Computed values

O6Pb2ScTa (P4/mbm), -3% strain along the [100] axis, no transverse cell relaxation
functional: HSE06
computed VBM–CBM gap: 2.82 eV

AlC2Fe6Sn (P4/mmm), 33% unlike-species pairs, P4/mmm ordering
functional: PBEsol
remark: doubtful
magnetic moment per atom: 0.13 μ_B/atom

Bi2MnO9Ta2 (Cmc2_1)
functional: r2SCAN
computed k-mesh bandgap (can be wider than the actual bandgap, values under 0.1 eV given as 0): 2.60 eV

GaBN2 (P-6m2), at 4 GPa
functional: r²SCAN+D3(BJ)
remark: doubtful
hole effective mass mh* harmonically averaged over directions: 0.514 m_0

AuYO2 (R-3m)
functional: LDA
remark: doubtful: it includes the strain energy of another functional's geometry
formation energy: -2.59 eV per atom

Ag5Ta (C2/m)
functional: PET-OMat-S (machine-learned potential)
VRH shear modulus G: 29.55 GPa
Young's modulus (Voigt–Reuss–Hill average): 81.25 GPa
ν (Hill average): 0.375
vL (polycrystal): 3.618 km s⁻¹
transverse elastic wave velocity in the polycrystal: 1.619 km s⁻¹
elastic Debye temperature θD: 208.7 K

Co2ScSn (P4/mmm), 33% unlike-species pairs, P4/mmm ordering
functional: RPA@PBEsol
remark: doubtful: it includes the strain energy of another functional's geometry
energy per atom referenced to the Fm-3m atomic arrangement: 189.8 meV/atom

ReS8Ti2V (Imm2)
functional: rVV10
volumetric mass density: 4.361 g cm⁻³
mean NN distance: 2.413 Å
cell parameter a: 3.257 Å
lattice constant b: 24.35 Å
length of lattice vector c: 5.659 Å
mean Ti-site bond distance (CN = 6): 2.432 Å

Ga2MnO8Sb (Cmmm), at a pressure of 10 GPa
functional: r2SCAN
density of states within about 0.4 eV of the Fermi energy: 0.226 states/eV per atom
spin polarisation in the vicinity of the Fermi level: 75.58 %
maximum site-projected spin moment: 2.323 Bohr magnetons

Li2SOH2 (Pm)
functional: PBEsol
cell volume per atom: 11.5 Å³/atom

Al3Fe2Sn (Fd-3m)
functional: HSE06
formation energy: 0.39 eV per atom

STeW (Aem2), in the unit cell of HfSTe
functional: r²SCAN+rVV10
mean NN distance: 2.580 Å
mean W-site bond distance (CN = 3): 2.459 Å

Bi2Eu2OYb2 (I4/mmm), (001) plane strained biaxially by +1.5%
functional: r2SCAN
remark: 4f moments left out
spin polarisation in the vicinity of the Fermi level: 98.64 %
maximum site-projected spin moment: 6.568 Bohr magnetons

ScTiCu2 (P4/mmm)
functional: PBEsol
volumetric mass density: 5.970 g cm⁻³
mean NN distance: 2.661 Å
cell parameter a: 3.119 Å
length of lattice vector c: 6.289 Å
mean Cu-site bond distance (CN = 13): 2.843 Å

F6HgTc (C2/m)
functional: r²SCAN+D3(BJ)
remark: doubtful: two programs disagree under rev-vdW-DF2
cell volume per atom: 14.4 Å³/atom

CoLaO3 (R-3c), ε_biax = +1% in the (0001) plane, all other strains zero
functional: r2SCAN
ΔE vs. the undeformed cell: 2.897 meV/atom
mean in-plane stress σ∥ (positive = tensile): 4.543 GPa

LiNOZr (Pmmn)
functional: PBEsol
volumetric mass density: 4.941 g cm⁻³
mean NN distance: 2.142 Å
cell parameter a: 3.200 Å
lattice constant b: 4.302 Å
length of lattice vector c: 6.258 Å
mean Zr-site bond distance (CN = 6): 2.167 Å

NiHgF6 (R-3)
functional: WC
formation energy: -1.68 eV per atom

BeMn2Se2Te (P3m1)
functional: r2SCAN
remark: not the ground state
cell volume per atom: 24.8 Å³/atom

C6H12O6Re2S2 (P-1), at a pressure of 4 GPa
functional: DD-PBE0
computed lowest direct band-gap energy E_dir: 3.974 eV

As2Ga3LiSe2 (P-4m2)
functional: PBEsol
formation energy: -0.59 eV per atom

W5RuNi2 (P-4m2)
functional: LDA
density of states within about 0.2 eV of the Fermi energy: 0.835 states/eV per atom

BaZnMnO4 (Fmm2)
functional: r2SCAN
formation energy: -1.97 eV per atom

Ca2Co2NSi (Immm)
functional: MS1
remark: doubtful: it includes the strain energy of another functional's geometry
formation energy: -0.47 eV per atom